Computed values

Task: estimate the scalar-relativistic CCSD(T) result for a single gas-phase pair of neutral Ar and Y atoms (lowest electronic state found, relative to the separated-atom limit) (remark: not checked against measurements).
Answer: E_int at R = 2.4 Å 1.049 eV, E_int at R = 2.6 Å 0.577 eV, E_int at R = 2.8 Å 0.349 eV, E_int at R = 3 Å 0.227 eV, E_int at R = 3.25 Å 0.137 eV and E_int at R = 3.5 Å 0.079 eV

Task: estimate the RPBE result for the Σ9(111)/(-1-15)[1-10] asymmetric tilt grain boundary of fcc iridium (remark: not checked against measurements).
Answer: work of separation, W_sep 3.40 J/m^2

Task: estimate the transition-state theory on CCSD(T)//ωB97M-V result for the gas-phase reaction TeI2 + NH3 → TeI(NH2) + HI (remark: not checked against measurements; the saddle lies below the separated products; the barrier from the reactants' complex may be much higher).
Answer: log10 of the pseudo-first-order rate coefficient (s⁻¹) at 200 °C under 100 Pa of the co-reactant -5.8, log10 of the pseudo-first-order rate coefficient (s⁻¹) at 300 °C under 100 Pa of the co-reactant -4.4 and log10 of the pseudo-first-order rate coefficient (s⁻¹) at 400 °C under 100 Pa of the co-reactant -3.4

Task: estimate the r2SCAN meta-GGA result for the Sn_Hf-C_O complex in monoclinic HfO2 in No. 14 (charge +4, at a 3-fold site of O, C1 symmetry, local vibrational mode: the highest of 3, mainly a stretch of O-C).
Answer: fraction of the mode's kinetic energy localized on the defect's C atom 0.72, normalized kinetic energy distribution (KED) weight in the mode for a neighboring O atom 1.27 Å away from the defect's C 0.21, fractional contribution to the mode's kinetic energy from the larger contributor of 2 oxygen atoms 1.30 Å from the defect's carbon 0.04 and mode kinetic energy fraction on O at 1.30 Å from the defect C atom (lower value of 2 such neighbors) 0.02

Task: estimate the ωB97X-D3(BJ) result for the reactant complex of the gas-phase silylation Al(CH3)2Cl + SiH2Cl2 → Al(SiHCl2)(CH3)2 + HCl (singlet).
Answer: interatomic distance R(Al-Cl) for the bond cleaved during the reaction 2.15 Å, Mayer bond order (MBO) of the Al–Cl bond cleaved during the reaction 0.99, interatomic distance R(H-Si) for the bond cleaved during the reaction 1.46 Å, Mayer bond order (MBO) of the H–Si bond cleaved during the reaction 0.95, separation of the aluminum and silicon atoms between which the reaction forms a bond 3.54 Å and bond order (Mayer) of the Al–Si bond formed on going from reactants to products 0.00

Q: What does optB88-vdW//r2SCAN+rVV10 give for WF6 adsorbed on a full inhibitor layer of acetic acid (bound by AcOH + OH* → C2H3O2* + H2O; 5.4 per nm²) on a-Al2O3 (7.2 OH/nm²) (1.11 nm² surface unit cell) (remark: not checked against measurements; one patch of a glass that a learned potential made; the reference layer relaxed to a lower form; the slab has a lower form)?
A: The molecular adsorption energy (negative if bound) is -0.45 eV.

Task: estimate the HSE06 hybrid DFT result for N on O's site in amorphous In-Ga oxide (In:Ga = 2:1) (at an O site originally bonded to Ga at 1.85 Å, In at 2.07 Å, In at 2.11 Å, Fermi level at the conduction band minimum, against ½N2 and ½O2) (remark: a learned potential made the glass; not checked against measurements, and a related check on crystals missed; one site in one model; may include the glass's own relaxation).
Answer: defect formation energy, q = +1 5.90 eV and defect formation energy, q = -1 4.21 eV

Task: estimate the ωB97M-V//ωB97X-D3(BJ) result for the gas-phase dissociation InH3(NHMe2) → InH2(NHMe2) + H (remark: not checked against measurements).
Answer: energy required to break the bond at T = 0 K 3.21 eV

Q: What does r2SCAN+rVV10 give for MoO2Cl2 adsorbed on amorphous WO3 with 4.1 OH/nm² (model of the native oxide on W) (1.46 nm² surface unit cell) (remark: one patch of a glass that a learned potential made)?
A: The minimum Mo(molecule)–O(surface) distance is 2.43 Å, the minimum Cl(molecule)–H(surface) distance is 2.55 Å and the net QTAIM (Bader) charge of the adsorbed species is 0.00 e.

Task: estimate the r2SCAN on HSE06 geometries result for the Va_C-Al_Si complex in 4H-SiC (polytype: 4H, defect charge: -2, total spin: 1/2, Si site: hexagonal, C site: quasi-cubic, approx. defect point group: Cs).
Answer: total spin population on the Al atoms 0.09 electrons, total spin population on the C atoms 0.29 electrons and total spin population on the Si atoms 0.61 electrons

Q: What does harmonic transition-state theory on optB88-vdW//rev-vdW-DF2 give for the reaction NH3* → NH2* + H* on Si-terminated C49-TiSi2(021) (axes a < c < b) (remark: the same calculation in rev-vdW-DF2 missed its lab check on barriers)?
A: The log10 k_fwd (s⁻¹) at 200 °C is 7.5, the log10 k_fwd (s⁻¹) at 300 °C is 8.4, the log10 k_fwd (s⁻¹) at 400 °C is 9.0, the log10 of the reverse rate coefficient in s⁻¹ per surface site at 300 °C, for unit coverages of the reacting species is -1.4 and the log10 of the reactive uptake coefficient per gas-surface collision at T = 300 °C is -1.9.

Task: estimate the HSE06 hybrid DFT result for the H_i-C_Si complex in zincblende SiGe (an ordered alloy, charge 0, spin 1/2, about C3v symmetry, nucleus: Si with 4 Ge at 2.35 to 2.40 Å, 2.35 Å from the atom with the most spin, mean of 3 alike).
Answer: Voronoi atomic spin population ρ 0.021 electrons, atomic s spin population ρs (PAW sphere) -0.002 electrons, p-orbital spin population in the atom's PAW sphere -0.004 electrons and Nd↑ − Nd↓ in the atom's PAW sphere 0.005 electrons